Calculated properties

According to r²SCAN molecular dynamics, the O knock-on in Al₂O₃ (corundum phase, 190 atoms, 0 K, recoil atom 4-fold coordinated by Al, initial velocity at ≈3° to [0001] and 49° to the vector toward a coordinating atom, along a line passing 0.3 Å from the O atom 4.3 Å in front) has a greatest distance of the primary recoil atom from its original site for an initial kinetic energy of 32.6 eV of 3.83 angstrom and a greatest distance of the primary recoil atom from its original site for an initial kinetic energy of 35.7 eV of 4.33 angstrom.
At the r²SCAN molecular dynamics level, a recoiling N atom in Si3N4 (β-Si3N4 structure, on a threefold axis, bonded to 3 Si, 182-atom cell at 0 K, kicked along [-0.81 1 -0.19 -0.42], 18° from pointing at a bonded neighbour, on a line that passes 0.6 Å from the Si atom 1.6 Å ahead) shows a greatest distance of the primary recoil atom from its original site for an initial kinetic energy of 32.6 eV of 3.54 angstrom and a greatest distance of the primary recoil atom from its original site for an initial kinetic energy of 35.7 eV of 3.58 angstrom.